{"formula": "the first intermediate in the aqueous cleavage of the Ge-Ge bond of GeH(GeH3)F-GeH3 (a cluster model of germanium) by HF", "case": "3 further explicit waters, etchant at 1 mol/L, associative path; at this point: adduct", "xc": "ωB97M-V/SMD//B3LYP-D4", "Wiberg index of the scissile Ge–Ge bond to the leaving group": 0.97, "q_IAO(central Ge) [e]": 0.63, "IAO partial charge of the leaving germanium atom [e]": 0.27}
{"formula": "AlN(10-10) with coadsorbed NH2 and H, one on each first-layer Al and N atom, respectively", "case": "C atom (in C4H10AlO; bonded to 3 H and Al) of the adsorbed product of the step N-H* + AlMe2(OiPr) → N-AlMe(OiPr)* + CH4, coverage 1.08 × 10¹⁴ cm⁻²", "xc": "PBEsol ΔSCF on r²SCAN+rVV10 geometries", "remark": "its lab check passed, but had no case like this; the product may have lower forms", "binding energy Eb of the carbon 1s level with respect to the vacuum level of the surface without adsorbates (calibrated to one measured line) [eV]": 287.88}